Zr3Ag2Ga4 (C2/m, #12) by r2SCAN => maximum ρλ over the transport axes 26.4 ×10⁻¹⁶ Ω m²
Y2Ni7P4 (Pmn21) by r2SCAN => formation energy -0.94 eV atom⁻¹